Computed values

- PtAg6 intermetallic (I4/mmm, #139): EAM (force field) bulk modulus 114 GPa
- Ge2SiC (R3m, #160): r2SCAN meta-GGA lattice constant a 3.550 Å, lattice constant c 35.54 Å, density 4.760 g/cm³, mean distance to the nearest neighbour 2.098 Å